Si₆C (I-4m2), germanium on the silicon site (site 4 of 7), 4.17% Ge doping
functional: GGA-PBEsol
density of states within about 0.4 eV of the Fermi level: 0.065 states/eV per atom

Cu3Ag3Sn2Sb2 (Pm)
functional: GGA-PBEsol
remark: doubtful
density of states within about 0.4 eV of the Fermi level: 0.387 states/eV per atom

Ni₇GaP₂ (I4/mmm), neutral missing phosphorus atom, supercell of 50 atoms
functional: GGA-PBEsol
density of states within about 0.4 eV of the Fermi level: 0.576 states/eV per atom

Sr₂CaIn₂As₄ (P-1), neutral interstitial oxygen atom, 36-atom supercell, referenced to the pure elements
functional: HSE06 hybrid DFT
remark: doubtful: it includes the strain energy of another functional's geometry
defect formation energy: -1.95 eV

SbAs3N4O4 (P1)
functional: GGA-PBEsol
theoretical band gap: 1.87 eV

Gd3InO6 (Cmc21)
functional: r2SCAN meta-GGA
largest spin moment on one atom: 6.927 μB

MgZn₃Si₂O₈ (C2), neutral magnesium-on-zinc antisite (site 1 of 2), 28-atom supercell, referenced to the pure elements
functional: HSE06 hybrid DFT
remark: doubtful: it includes the strain energy of another functional's geometry
defect formation energy: -2.63 eV

Ba4Sr8MgIn3 (I4mm)
functional: r2SCAN+SOC
remark: doubtful: it includes the strain energy of another functional's geometry
energy of mixing from BaSr2Mg and BaSr2In in the P4mm structure: -4.798 meV/atom